Calculated properties

Formula, System, Method, Remark, "Barrier to permeation (highest point of the easiest path through the glass, relative to the free gas) [eV]", "Barrier to diffusion (highest point of the easiest path through the glass, relative to the lowest site) [eV]", Zero-point correction to the barrier to permeation [eV]
a-SiO2, "one HCl molecule, at the bottleneck of one simulation cell, within a ring of 8 Si and 8 O, centered 2.03 Å from the nearest atom of the unperturbed glass, shortest contact H···O 1.91 Å", r2SCAN+rVV10, not checked against measurements; a learned potential made the glass, 1.21, 1.68, 0.07